Calculations on the indium gallium selenide InGaSe2 (C2/m, #12) with MACE-MPA-0+D3(BJ) (machine-learned potential) (remark: without LO-TO splitting) yield a top optical phonon of 284 cm⁻¹. Calculations on the (110) surface of BaNiSb (P213) (9.7 Å film) with r²SCAN yield a mean distance to the nearest neighbour of 2.646 Å, a distance between the film's outermost nuclei of 8.924 Å and a shortest distance between two atoms of 2.377 Å. Calculations on the (110) facet of strontium orthostannate (Cmce, #64) (5.2 Å film) with GGA-PBEsol yield a surface energy of 1.09 J/m². Calculations on Au substituting for Co in TiVMoCo (P4mm) (1 in 8) with HISS yield a density of states within about 0.4 eV of the Fermi level of 0.385 states/eV per atom. Calculations on Au substituting for Pt (9-fold site) in LaPt3B (P4mm) (8.33% Au) with r²SCAN yield a lattice constant a of 4.050 Å, a lattice constant c of 5.154 Å, a mean distance from the doped site to its nearest neighbour of 2.247 Å and a change in volume per atom of 0.789 %. Calculations on Pd8Si2P (C2/m) with GGA-PBEsol (remark: without LO-TO splitting) yield a top optical phonon of 385 cm⁻¹. Calculations on the (11-20) facet of intermetallic TiNiAl2 (P3m1, #156) (7.0 Å film) with r²SCAN yield a surface energy of 1.33 J/m². Calculations on zirconium substituting for tantalum (Zr_Ta) (site 2 of 2) in lutetium scandium tantalum oxide LuScTa2O8 (P2, #3) (1 in 4) with r²SCAN yield a net spin moment of the cell of 1 μB and a largest spin moment on one atom of 0.136 μB. Calculations on neutral hydrogen at an interstitial site (H_i) in titanium tungsten molybdenum boride Ti3WMo2B4 (Amm2, #38) (30-atom cell, from the pure elements) with r²SCAN yield a defect formation energy of -0.04 eV. With GGA-PBEsol, we obtain for intermetallic Fe2CoNi3 (Cmmm, #65) a net moment of 1.48 μB per atom. Calculations on K3RbAl4As4O2 (P1, #1) with r²SCAN yield a volume of 22.9 Å³ per atom. With HSE, we obtain for intermetallic NbWCo4 (P-3m1, #164) (remark: doubtful: the cell isn't fully relaxed) a density of states within about 0.4 eV of the Fermi level of 0.794 states/eV per atom. Calculations on Co6HfZr2Si6 (I4/mmm) with r2SCAN-L yield a density of states within about 0.4 eV of the Fermi level of 0.548 states/eV per atom. Calculations on lithium cobalt phosphate (C2/c, #15) with r²SCAN yield a lattice constant a of 5.447 Å, a lattice constant b of 8.138 Å and a lattice constant c of 6.168 Å. With OFR2, we obtain for Na substituting for Zr in HfZrAsP (P63mc) (1 in 8) (remark: doubtful: it includes the strain energy of another functional's geometry) a substitution energy of 2.52 eV. Calculations on the (11-20) facet of intermetallic CoPt3 (R-3m, #166) (6.8 Å film) with HSE12s yield a work function of 4.88 eV. With LDA, we obtain for N substituting for C (site 3 of 8) in Ta3Si5C8 (P3m1) (12.5% N) a density of states within about 0.4 eV of the Fermi level of 0.330 states/eV per atom. Calculations on Nb2MoSi2 (P4/mbm) with HSE yield an energy of formation of -0.65 eV per atom. Calculations on the (110) facet of intermetallic ZrCd (P4/nmm, #129) (6.5 Å film) with r2SCAN+rVV10 yield a density of states within about 0.2 eV of the Fermi level of 1.256 states/eV per atom. With r2SCAN+SOC, we obtain for a neutral missing germanium atom (v_Ge) (site 3 of 6) in tin germanide SnGe3 (R3m, #160) (32-atom cell, Ge-rich) (remark: doubtful: it includes the strain energy of another functional's geometry) a defect formation energy of 2.43 eV. With HSE, we obtain for the (11-20) facet of BaVAsO6 (P312, #149) (10.0 Å film) a surface energy of 0.12 J/m². With GGA-PBEsol, we obtain for Pb4SnS5 (R-3m) a lattice constant a of 4.151 Å, a lattice constant c of 50.84 Å, a density of 7.276 g/cm³, a mean distance to the nearest neighbour of 2.927 Å and a shortest distance between two atoms of 2.886 Å. With GGA-PBEsol, we obtain for a neutral missing carbon atom (v_C) (site 1 of 6) in titanium tantalum niobium carbide TiTa4NbC6 (P3m1, #156) (48-atom cell) a density of states within about 0.4 eV of the Fermi level of 0.317 states/eV per atom. With CHGNet 0.3.0 (machine-learned potential), we obtain for Nb9Te16Se2 (Cm, #8) (far pair) (remark: doubtful: it relaxed to a cell whose proportions differ from the given one's by over 8%) an interaction energy of the pair (negative for attraction) of 0.037 eV.